Calculated properties

r2SCAN+rVV10 gives the reaction SiCl2(g) + CH3* → CH2(SiHCl2)* (insertion in a surface bond) at a surface Si atom on 4H-SiC (0001) surface with the remaining sites H-covered (next to an H-covered Si atom, in-plane cell area 0.98 nm²) a d(Si–C) at the TS (bond formed) of 2.26 Å, a d(Si–H) at the TS (bond formed) of 1.50 Å, a TS bond length of the C–H bond that is cleaved of 1.69 Å and a lower bound on the imaginary mode frequency at the first-order saddle point of 1291 1/cm.